crystal & space group & theory & result \\
\hline
tetragonal Ni5SiSb & P4/mmm & r2SCAN & Vzz at the Si nucleus 0.88 ×10²¹ V/m²; ηQ(Si) 0.00; Vzz at the Sb nucleus -0.05 ×10²¹ V/m²; ηQ(Sb) 0.00; magnitude of the Sb quadrupole coupling constant 0.636 MHz; Sb NQR frequency ν_NQR (highest line) 0.191 MHz \\
triclinic C12H15Cl2NO4 & P-1 & r2SCAN+rVV10 & E above hull 254 meV per atom; cohesive energy (E_coh) 4.62 eV per atom; calculated density 1.62 g/cm^3 \\